Simulation summary

atomic N adsorbed on hydroxylated monoclinic HfO2(-111), with 2.3 terminal OH and 2.3 bridging OH per nm², areal density of adsorbates: 0.76 nm⁻² | RPBE-D3//r2SCAN+rVV10 (remark: not checked against measurements; a bond of the surface opens) | ΔE_ads (negative means binding) -1.80 eV | adsorption energy E_ads, with ½ E(N₂) as the adsorbate reference 3.26 eV
surface-bound CH₂C(C)N on (10-11)-oriented hexagonal MoSi₂ with silicon termination | rev-vdW-DF2 | total net Bader charge summed over the adsorbate atoms -3.09 e | ΔΦ (after minus before adsorption) at one adsorbate per 1.07 nm² -0.36 eV | highest harmonic vibrational frequency of the adsorbate 3039 cm⁻¹
the reaction SiH3SiH2* → SiH3* + SiH2* on Si-terminated NbSi2(10-12) | harmonic transition-state theory on optB88-vdW//rev-vdW-DF2 (remark: the same calculation in rev-vdW-DF2 missed its lab check on barriers; the surface itself rearranges; the barrier may be far too high, as the path may not begin at the reactant's lowest pose) | log10 of the rate constant of the forward reaction in s⁻¹ at 200 °C 6.8 | log10 of the rate constant of the forward reaction in s⁻¹ at 300 °C 8.0 | log10 of the rate constant of the forward reaction in s⁻¹ at 400 °C 8.8 | log10 of the reverse reaction rate per site in s⁻¹ at unit coverages and 300 °C 3.9
polar orthorhombic (Pca21) ZrO₂ with Sr on 9.38% of the cation sites and compensating vacancies on 4.69% of the O sites, stress-free, Zr₂₉Sr₃O₆₁ SQS supercell, one configuration | r2SCAN+rVV10 (remark: not checked against measurements) | a-axis lattice constant 5.285 angstrom | b-axis lattice parameter 5.111 angstrom | lattice constant c 5.168 angstrom
wz-GaN:Mg,Ge with 16.7% Mg and 16.7% Ge as percentages of all cation sites, fully relaxed, single Ga₃₂Mg₈Ge₈N₄₈ SQS, single domain | DFT (LDA) (remark: the same calculation in r2SCAN+rVV10 missed its lab check) | piezoelectric modulus d33 3.6 pm/V | piezoelectric modulus d31 -1.8 pm/V | piezoelectric modulus d15 -3.8 pm/V | effective d33,f of a film clamped by its substrate, along c 2.62 pm/V
the aqueous cleavage of the Si-O bond of Si(OH)2-O in the ring Si(OH)2O(SiH2O) (a cluster model of strained SiO2) by HF2⁻, 3 further explicit waters, etchant at 1 mol/L, associative path | ωB97M-V/C-PCM//B3LYP-D4 (remark: this method missed its lab check) | overall free-energy barrier ΔG‡ (25 °C, largest climb from the reactants or any earlier minimum) 21.1 kJ/mol | lg(k/s⁻¹) per bond from Eyring theory at 25 °C and c(etchant) = 1 mol/L 9.1
BaPd2P4 (I4/mmm), r2SCAN structure | DFT-PBEsol | resistivity–mean free path product for transport along a, constant-λ approximation 26.2 ×10⁻¹⁶ Ω m² | (ρ₀λ)_c, constant mean free path 37.4 ×10⁻¹⁶ Ω m² | resistivity-mean free path product ρλ in the constant-λ approximation (from the orientationally averaged conductivity) 29.1 ×10⁻¹⁶ Ω m²
tungsten silicide (No. 139), self-supporting film (orientation (001), thickness 0.39 nm), 3 atomic layers thick, terminated on each side by Si 1.29 Å above the next W plane before relaxation, current in the [110] direction at 300 K | PBEsol + non-self-consistent spin-orbit coupling on rescaled r2SCAN geometries (remark: not checked against measurements; a lower magnetic state may have been missed) | ballistic electrical conductance per unit width with a rigid -0.2 eV shift of the Fermi level 6.05 G₀/nm | ballistic electrical conductance per unit width with a rigid -0.1 eV shift of the Fermi level 6.37 G₀/nm | ballistic electrical conductance per unit width with a rigid +0.1 eV shift of the Fermi level 4.45 G₀/nm | ballistic electrical conductance per unit width with a rigid +0.2 eV shift of the Fermi level 4.63 G₀/nm
loss of hydrogen to the surface, cyclo[CH₂CHCHCHCH₂CHCHCH]* → cyclo[CH₂CHCHCHCHCHCHCH]* + H*, on Al-terminated θ-CuAl₂(001) | harmonic transition-state theory on r2SCAN+rVV10//rev-vdW-DF2 (remark: the same calculation in rev-vdW-DF2 missed its lab check on barriers) | log10 of the rate constant of the forward reaction in s⁻¹ at 200 °C 2.4 | log10 of the rate constant of the forward reaction in s⁻¹ at 300 °C 4.4 | log10 of the rate constant of the forward reaction in s⁻¹ at 400 °C 5.8 | log10 of the reverse reaction rate per site in s⁻¹ at unit coverages and 300 °C 7.5
reaction Ru(C2H5)Cp(CO)2(g) + 16 O3(g) → Ru(s) + 9 CO2(g) + 5 H2(g) + 16 O2(g) | ωB97M(2) with measured sublimation enthalpies (remark: the same calculation in ωB97M-V missed its lab check) | reaction enthalpy at 298 K -63.14 eV
gas-phase reaction GaMe2(NEtMe) → GaHMe2 + MeN=CHMe | transition-state theory on r2SCAN-D4//PBE0-D3(BJ) (remark: not checked against measurements) | lg(k∞/s⁻¹) at T = 200 °C -2.3 | lg(k∞/s⁻¹) at T = 300 °C 0.4 | lg(k∞/s⁻¹) at T = 400 °C 2.3
fluorine substituting for oxygen in amorphous indium zinc oxide with In:Zn = 1:5, fluoride-type F with bonds of 2.05 Å to Zn and of 2.29 and 2.33 Å to In, defect in the +1 state | DFT-r2SCAN (remark: a learned potential made the glass) | highest defect-mode frequency in the harmonic, fixed-host approximation 365 cm⁻¹ | QTAIM charge of that F atom -0.81 e